formula & symmetry & system & theory & remark & result \\
\hline
CHCCH$_{2}$O* dissociation to CHCCHO* + H* at the (0001) surface of cobalt & - & - & harmonic transition-state theory on rev-vdW-DF2 & this method missed its lab check on barriers & log10 k$_{fwd}$ (s⁻¹) at 200 °C 8.2; log10 k$_{fwd}$ (s⁻¹) at 300 °C 9.1; log10 k$_{fwd}$ (s⁻¹) at 400 °C 9.7; base-10 logarithm of the per-site reverse rate constant in s⁻¹ at 300 °C and unit coverages 6.5 \\
HfO$_{2}$-on-GaN heterostructure with (0001) substrate orientation & - & O atom (bonded to 1 N at 1.48 Å and 2 Hf at 2.35 to 2.40 Å; 1.5 Å from the defect's centre; 0.4 Å into the amorphous HfO2 from the interface at the N face (000-1) of GaN) at an N dangling bond (backed by three Ga) (charge +1; 0.9 Å into the GaN from the interface at the N face (000-1) of GaN) in a stack & HSE06 & one small model of the interface; the defect has rebonded away from its first site & ground-state intrinsic atomic orbital (IAO) charge on the oxygen atom -0.56 e \\
the gas-phase dissociative ionization e⁻ + GaCl2(NiPr2) → GaCl(NiPr2) + Cl⁺ + 2 e⁻ & - & - & r2SCAN-D4//ωB97X-D3(BJ) & not checked against measurements & minimum energy thermochemically required for the reaction at 0 K 17.31 eV \\
rutile SnO2 & P42/mnm & Re incorporated on the Sn sublattice, charge +2, spin 1/2, about D2h symmetry, nucleus: Re with 6 O at 1.89 to 1.94 Å, part of the defect and with the most spin & PBEsol on HSE06 geometries & - & site spin magnetisation (Voronoi-cell integration) 0.662 electrons \\